Simulation summary

We ran optB88-vdW on the neutral La vacancy (VLa) (site 2 of 2) in La6CO5 [C2/m] (36-atom cell, chemical potentials of the pure elements) (remark: doubtful: it includes the strain energy of another functional's geometry) and found that its defect formation enthalpy ΔH_f is 2.7 eV.
We ran HSE06 hybrid DFT on neutral antisite As on the P sublattice (AsP) (site 1 of 6) in Ga3Al5P6As2 [Pm] (32-atom cell, chemical potentials of the pure elements) (remark: doubtful: it includes the strain energy of another functional's geometry) and found that its defect formation enthalpy ΔH_f is 0.2 eV.
When a neutral interstitial H atom (H(i)) in Sc4Ru3Co [I4/mmm] (32-atom cell, chemical potentials of the pure elements) is calculated with DFT (PBEsol), the defect formation enthalpy ΔH_f is -0.9 eV.
We ran r2SCAN meta-GGA on a neutral O vacancy in SrSc2O4 [Fd-3m] (56-atom cell, from the pure elements) (remark: doubtful: it includes the strain energy of another functional's geometry) and found that its defect formation enthalpy ΔH_f is 6.7 eV.
When a neutral C vacancy (site 8 of 8) in Hf5Zr3C8 [P3m1] (48-atom cell, from the pure elements) is calculated with r2SCAN+SOC (remark: doubtful: it includes the strain energy of another functional's geometry), the defect formation enthalpy ΔH_f is 1.0 eV.
When the neutral vanadium vacancy (Vac(V)) in Nb4VSi3 [C2/c] (32-atom cell, chemical potentials of the pure elements) is calculated with rev-vdW-DF2 (remark: doubtful: it includes the strain energy of another functional's geometry), the defect formation enthalpy ΔH_f is 2.9 eV.
When a neutral interstitial H atom (H(i)) in Pt5AlSn [P4/mmm] (28-atom cell, chemical potentials of the pure elements) is calculated with DFT (PBEsol), the defect formation enthalpy ΔH_f is -0.2 eV.
When a neutral Cl interstitial in Cu3AsS4 [P-43m] (32-atom cell, from the pure elements) is calculated with BEEF-vdW (remark: doubtful: it includes the strain energy of another functional's geometry), the defect formation enthalpy ΔH_f is 1.8 eV.
When a neutral Se-on-Ge antisite in GeSe2 [I-42d] (30-atom cell, Ge-rich) is calculated with r2SCAN meta-GGA, the defect formation enthalpy ΔH_f is 3.0 eV.
When the neutral Se vacancy (VSe) (site 2 of 2) in AsSeS [P1] (36-atom cell, chemical potentials of the pure elements) is calculated with MACE-MPA-0+D3(BJ) (machine-learned potential), the defect formation enthalpy ΔH_f is 0.2 eV.
When a neutral B interstitial in Rh2Ga5 [P-1] (28-atom cell, Ga-rich) is calculated with r2SCAN meta-GGA, the defect formation enthalpy ΔH_f is 2.1 eV.
We ran HSE06 hybrid DFT on neutral antisite Ti on the Sc sublattice (TiSc) (site 1 of 2) in Sc3TiN4 [Cmmm] (32-atom cell, chemical potentials of the pure elements) (remark: doubtful: it includes the strain energy of another functional's geometry) and found that its defect formation enthalpy ΔH_f is 1.0 eV.
When the neutral Zn vacancy (VZn) (next to 10 Pt and 2 Zn) in Pt5Zn3 [Cmmm] (32-atom supercell, Pt-rich conditions) is calculated with HSE06 hybrid DFT (remark: doubtful: it includes the strain energy of another functional's geometry), the defect formation enthalpy ΔH_f is 1.1 eV.
We ran r2SCAN meta-GGA on a neutral Pt-on-Cu antisite (site 2 of 3) in Pt6AuCu5 [Immm] (36-atom cell, from the pure elements) and found that its defect formation enthalpy ΔH_f is 0.2 eV.
When a neutral In vacancy (site 1 of 2) in In4GaAlN6 [P3] (36-atom cell, from the pure elements) is calculated with r2SCAN meta-GGA, the defect formation enthalpy ΔH_f is 6.3 eV.
When the neutral Sc vacancy (VSc) (site 1 of 4) in Sc4Al3N7 [Cm] (42-atom cell, chemical potentials of the pure elements) is calculated with SevenNet-0 (machine-learned potential), the defect formation enthalpy ΔH_f is 7.0 eV.